First-principles data

C14H4Br6N4 [P-1, triclinic]; optPBE-vdW (remark: doubtful); electron band mass: 4.85 mₑ
C2H6Hg2O6S2 [C2/c]; HSEsol+SOC; electron band mass: 0.64 mₑ
In2AlBN4 [Pm]; LDA; electron band mass: 0.21 mₑ
ordered PbS0.75Se0.25 [Pmm2, orthorhombic]; r2SCAN+rVV10; electron band mass: 0.24 mₑ
Al3AsInSb3 [R3m, rhombohedral]; r2SCAN; electron band mass: 0.08 mₑ
BiBrClO4SbSr2 [Pm, monoclinic], under an applied pressure of 4 GPa; r2SCAN; electron band mass: 0.77 mₑ
As2Ga2ORb2 [C2/m, monoclinic]; TASK; electron band mass: 0.31 mₑ
C8H4Cr2Se8P2 [Cmce, orthorhombic]; HSE06; electron band mass: 1.07 mₑ